First-principles data

The Te$_{\mathrm{As}}$ defect in In$_{3}$AgAs$_{2}$Se$_{2}$ (#115) (sublattice concentration 1/8) was studied in r2SCAN, where its unit-cell parameter a equals 4.338 Å, its lattice constant c equals 12.34 Å, its ⟨d$_{NN}$⟩ (dopant site, 4-fold coordination) equals 2.895 Å and its lattice volume change on a per-atom basis equals 2.529 %.
Within r2SCAN, the S$_{\mathrm{N}}$ defect in CdThNAs (#166) (sublattice concentration 1/8) is found to have a unit-cell parameter a of 4.244 Å, a lattice constant c of 33.09 Å, a ⟨d$_{NN}$⟩ (dopant site, 4-fold coordination) of 2.733 Å and a lattice volume change on a per-atom basis of 2.781 %.
TaScC$_{2}$ (#59) was studied in r2SCAN, where its unit-cell parameter a equals 3.203 Å, its unit-cell edge length b equals 4.527 Å and its lattice constant c equals 6.479 Å.
Within r2SCAN, Ca substituting for V in B2 VRu (Pm-3m) (12.5% Ca) is found to have a unit-cell parameter a of 3.037 Å, a ⟨d$_{NN}$⟩ (dopant site, 8-fold coordination) of 2.742 Å and a lattice volume change on a per-atom basis of 5.154 %.
Within PBEsol, the Al$_{\mathrm{Pt}}$ defect (site 1 of 5) in Pt$_{14}$MnNb (#123) (sublattice concentration 1/28) is found to have a unit-cell parameter a of 5.527 Å, a lattice constant c of 7.831 Å, a ⟨d$_{NN}$⟩ (dopant site, 12-fold coordination) of 2.760 Å and a lattice volume change on a per-atom basis of -0.263 %.
Within r2SCAN+D3(BJ), the Bi$_{\mathrm{Te}}$ defect (site 3 of 6) in ordered W$_{0.5}$Mo$_{0.5}$Se$_{0.5}$Te$_{1.5}$ (#6) (with 8.33% bismuth) is found to have a unit-cell parameter a of 6.213 Å, a unit-cell edge length b of 3.411 Å, a lattice constant c of 14.16 Å, a ⟨d$_{NN}$⟩ (dopant site, 3-fold coordination) of 2.865 Å and a lattice volume change on a per-atom basis of -0.286 %.
Within HSE06, chalcopyrite ZnGeN$_{2}$ is found to have a unit-cell parameter a of 4.560 Å, a lattice constant c of 8.735 Å, a D$_{calc}$ of 6.070 g/cm3, a mean nearest-neighbour (NN) spacing of 1.905 Å and a shortest interatomic distance d$_{min}$ of 1.858 Å.
Within r2SCAN, the Ag$_{\mathrm{Cr}}$ defect in Ir$_{3}$Cr (#221) (sublattice concentration 1/8) is found to have a unit-cell parameter a of 3.817 Å, a ⟨d$_{NN}$⟩ (dopant site, 12-fold coordination) of 2.754 Å and a lattice volume change on a per-atom basis of 0.845 %.
Within r2SCAN, AgRhSnS4 (Imma) is found to have a unit-cell parameter a of 7.309 Å, a unit-cell edge length b of 7.469 Å and a lattice constant c of 10.41 Å.
Within HSE06, ZnHgCd$_{4}$Te$_{6}$ (#146) is found to have a unit-cell parameter a of 7.939 Å and a lattice constant c of 22.56 Å.
Within r2SCAN, Br substituting for S in Ag2CdSnS2Se2 (Fmm2) (1 in 8) is found to have a unit-cell parameter a of 8.333 Å, a unit-cell edge length b of 8.407 Å, a lattice constant c of 12.24 Å, a ⟨d$_{NN}$⟩ (dopant site, 4-fold coordination) of 2.905 Å and a lattice volume change on a per-atom basis of 2.160 %.
Ni substituting for Ru in Ca2La2Ru (P2/m) (1 in 6) was studied in r2SCAN (remark: doubtful: the cells may differ in a second way, such as a distortion that only some of them made, so their differences needn't come from the stated change), where its unit-cell parameter a equals 5.509 Å, its unit-cell edge length b equals 5.442 Å, its ⟨d$_{NN}$⟩ (dopant site, 6-fold coordination) equals 2.842 Å and its lattice volume change on a per-atom basis equals 0.445 %.
The Na$_{\mathrm{Au}}$ defect in Au (#225) (sublattice concentration 1/27) was studied in r2SCAN, where its unit-cell parameter a equals 4.124 Å, its ⟨d$_{NN}$⟩ (dopant site, 12-fold coordination) equals 2.904 Å and its lattice volume change on a per-atom basis equals 0.042 %.
The Ru$_{\mathrm{Fe}}$ defect in Ga$_{2}$Co$_{2}$Ir$_{2}$FeMn (#115) (sublattice concentration 1/4) was studied in PBEsol, where its unit-cell parameter a equals 4.151 Å, its lattice constant c equals 5.873 Å, its ⟨d$_{NN}$⟩ (dopant site, 8-fold coordination) equals 2.561 Å and its lattice volume change on a per-atom basis equals 0.966 %.
Cu substituting for Rh in TiRh3 (Pm-3m) (8.33% Cu) was studied in r2SCAN, where its unit-cell parameter a equals 3.811 Å, its ⟨d$_{NN}$⟩ (dopant site, 12-fold coordination) equals 2.690 Å and its lattice volume change on a per-atom basis equals -0.783 %.
Within r2SCAN, Co<sub>Cu</sub> in Ag<sub>2</sub>CuTe<sub>4</sub>V (P-42m) (1-in-4 replacement) is found to have a unit-cell parameter a of 6.364 Å, a lattice constant c of 5.968 Å, a ⟨d$_{NN}$⟩ (dopant site, 4-fold coordination) of 2.513 Å and a lattice volume change on a per-atom basis of -0.177 %.
Cl substituting for S (site 2 of 6) in Mg3Cd4S6Se (Cm) (1 in 12) was studied in r2SCAN, where its unit-cell parameter a equals 13.78 Å, its unit-cell edge length b equals 4.158 Å, its lattice constant c equals 12.37 Å, its ⟨d$_{NN}$⟩ (dopant site, 4-fold coordination) equals 2.715 Å and its lattice volume change on a per-atom basis equals 2.350 %.
Within PBEsol, the Zr$_{\mathrm{La}}$ defect in AlLaBaS$_{4}$ (#11) (sublattice concentration 1/4) is found to have a unit-cell parameter a of 6.562 Å, a unit-cell edge length b of 6.562 Å, a lattice constant c of 8.354 Å, a ⟨d$_{NN}$⟩ (dopant site, 6-fold coordination) of 2.653 Å and a lattice volume change on a per-atom basis of -1.849 %.
NbZr$_{3}$Hf (#2) was studied in r2SCAN, where its unit-cell parameter a equals 3.119 Å, its unit-cell edge length b equals 7.699 Å, its lattice constant c equals 9.916 Å, its D$_{calc}$ equals 8.224 g/cm3, its mean nearest-neighbour (NN) spacing equals 2.911 Å and its shortest interatomic distance d$_{min}$ equals 2.686 Å.
Within PBEsol, Cl substituting for O (site 1 of 3) in B-V2O5 (C2/c) (10% Cl) is found to have a unit-cell parameter a of 12.47 Å, a unit-cell edge length b of 4.647 Å, a lattice constant c of 5.430 Å, a ⟨d$_{NN}$⟩ (dopant site, 2-fold coordination) of 2.304 Å and a lattice volume change on a per-atom basis of 9.012 %.
Within r2SCAN+rVV10, the Sb$_{\mathrm{Po}}$ defect in Bi$_{2}$Pb$_{2}$S$_{3}$Po$_{2}$ (#164) (sublattice concentration 1/8) is found to have a unit-cell parameter a of 4.260 Å, a lattice constant c of 16.96 Å, a ⟨d$_{NN}$⟩ (dopant site, 3-fold coordination) of 2.973 Å and a lattice volume change on a per-atom basis of -0.977 %.
Within r2SCAN, the Ga$_{\mathrm{Cd}}$ defect (site 2 of 2) in Cd$_{3}$BeS$_{4}$ (#121) (sublattice concentration 1/12) is found to have a unit-cell parameter a of 5.643 Å, a lattice constant c of 11.05 Å, a ⟨d$_{NN}$⟩ (dopant site, 4-fold coordination) of 2.410 Å and a lattice volume change on a per-atom basis of -0.249 %.
The Cd$_{\mathrm{In}}$ defect in Al$_{5}$InP$_{3}$Sb$_{3}$ (#156) (sublattice concentration 1/4) was studied in r2SCAN, where its unit-cell parameter a equals 4.128 Å, its lattice constant c equals 20.68 Å, its ⟨d$_{NN}$⟩ (dopant site, 4-fold coordination) equals 2.675 Å and its lattice volume change on a per-atom basis equals -0.591 %.
Within r2SCAN, the Cl$_{\mathrm{F}}$ defect (site 1 of 3) in a sheet of In$_{3}$SeF$_{7}$ (sublattice concentration 1/21) is found to have a unit-cell parameter a of 6.890 Å, a thickness between the outermost atoms of 3.559 Å, a ⟨d$_{NN}$⟩ (dopant site, 3-fold coordination) of 2.689 Å and a change in the in-plane area per atom of 1.206 %.